Calculated properties

Compound; System; Method; Remark; Favoured charge state with the Fermi energy at the 4H-SiC VBM [e]; Stable charge state at the CBM of 4H-SiC [e]
O substituting for C, plus added H, near the SiO₂/4H-SiC(112̄0) interface; 4H-SiC side, 2.5 Å from interface no. 1; TASK; "one site in one model; shallow levels aren't counted"; 1; -1